Computed values

formula & symmetry & case & functional & remark & result \\
\hline
tetragonal In$_2$SbP & P$\bar{4}$m2, tetragonal & - & r²SCAN & doubtful: the gap is so narrow that the bands may be crossed or inverted & calculated bandgap energy 0.06 eV \\
tetragonal YCuAs$_2$ & I4/mmm, tetragonal & - & r²SCAN & - & length of lattice vector a 3.880 angstrom; c 19.92 angstrom; D$_{calc}$ 6.694 g/cm³; avg. NN distance r$_{NN}$ 2.667 angstrom; shortest interatomic distance d$_{min}$ 2.490 angstrom \\
trigonal KCrS$_2$O$_8$ & P$\bar{3}$, trigonal & O-site Cl (4-fold site), site fraction 1/24 & vdW-DF2 & - & total magnetic moment per cell 10 μ_B; maximum site-projected spin moment 2.742 μ_B \\
tetragonal Rb$_2$MgCl$_2$Br$_2$ & I4/mmm, tetragonal & (100) surface plane, 12.5-Å-thick slab & PBEsol & - & CBM depth below vacuum 1.97 eV \\
tetragonal IrPd$_3$ & I4/mmm, tetragonal & (100) surface plane, 7.8-Å-thick slab & vdW-DF-cx & - & work function φ 5.28 eV \\
tetragonal Mg$_5$Zr$_4$ & I4/mmm, tetragonal & - & PET-OMAD-S (machine-learned potential) & - & E$_{form}$ 0.03 eV/atom \\
orthorhombic Zr$_2$ZnN & Cmcm, orthorhombic & - & r2SCAN+SOC & - & average volume per atom 15.6 Å³ per atom \\
tetragonal Ti$_2$VFe & P4/mmm, tetragonal & (110) surface plane, 4.1-Å-thick slab & PBEsol & - & work function φ 4.17 eV \\
hexagonal Sr$_2$CoCuP$_2$ & P$\bar{6}$m2, hexagonal & neutral Sr monovacancy, supercell of 24 atoms & r²SCAN & - & N(E) within ~0.4 eV of E$_F$ 0.286 states/eV per atom; spin polarization near the Fermi level -15.62 %; maximum site-projected spin moment 1.688 μ_B \\
monoclinic HgTl$_2$SnI$_4$ & C2/m, monoclinic & (010) surface plane, 11.6-Å-thick slab & HSE12s & - & calculated direct gap E$_g$,dir 2.338 eV \\
orthorhombic Y$_2$AgSe & Cmcm, orthorhombic & (110) surface plane, 7.8-Å-thick slab & optPBE-vdW & - & N(E) within ~0.2 eV of E$_F$ 0.954 states/eV per atom \\
MgHg2Zn5S8 & P3m1 & Sb substituting for Zn (site 4 of 5), 1 in 15 & HSE06 & - & substitution energy 3.48 eV \\
TaW2Mo & Imm2 & - & r2SCAN+SOC & - & E$_{form}$ -0.10 eV/atom \\
BaTiH4 & R-3m & - & OFR2 & doubtful: the cell's symmetry or starting geometry may have kept it from a lower structure & N(E) within ~0.4 eV of E$_F$ 0.470 states/eV per atom \\
orthorhombic CdSeO$_4$ & Pmn2$_1$, orthorhombic & (100) surface plane, 13.1-Å-thick slab & PBEsol & - & calculated bandgap energy 2.03 eV \\
monoclinic PdAu$_2$Zn$_5$ & C2/m, monoclinic & - & HISS & - & N(E) within ~0.4 eV of E$_F$ 0.188 states/eV per atom \\